First-principles data

HSE06 + SOC gives electrons in Ba3Si2P4 (space group C2/c) a maximum power factor divided by relaxation time at 600 K with a Seebeck coefficient magnitude of at least 100 μV/K of 24 ×10¹⁰ W/(m K² s).

r²SCAN gives SrCa2WN4 (space group Pbca) a valence-band Fröhlich constant of 6.79.